First-principles data

- WVNaO6 in Cm: r²SCAN magnetization M 0.00 μB per atom
- hocartite (SnFeAg2S4): GGA-PBE magnetization M 0.00 μB per atom
- VCrO4 in P-421m: PBE+U ΔH_f -2.30 eV/atom
- Zr2PtIn8 in P4/mmm: r²SCAN magnetization M 0.00 μB per atom
- InAg2LiF6 in Fm-3m: r²SCAN bulk modulus 67 GPa
- Te2SO7 in Pmn21: r²SCAN high-frequency dielectric constant ε_∞ (r2SCAN) 3.80
- SnCrSbO6 in P42nm: a test of r2SCAN+U's magnetic order (no splitting calculated) HSE06-calculated average altermagnetic (AM) splitting of opposite-spin bands 0.000 eV
- CuRbCN2 in P63/mmc, ISPIN = 1: r²SCAN atomic volume 27.3 Å3/atom
- Rh3Os2Lu2B4 in Fmmm: r²SCAN ΔH_f -0.67 eV/atom
- In2AgNaS4 in P2/m: HSE06 ΔH_f -0.74 eV/atom
- Rb2KBF6 in Fm-3m: HSE06 calculated band gap 8.61 eV
- PdSrCl6 in C2/c: r2SCAN+rVV10 energy cost of Cl2 loss 1.00 eV per molecule, mass of Cl2 liberated in step 1 per unit mass of starting material 8.7 %